| crystal | symmetry | system | theory | result |
|---|---|---|---|---|
| tetragonal Hf4NbC5(110) slab | I4/mmm, #139 | 6.9 Å film | PBEsol | electron work function 3.78 eV |
| Pb3SSe2 | Immm | - | HSE06 | calculated smallest direct gap 0.721 eV |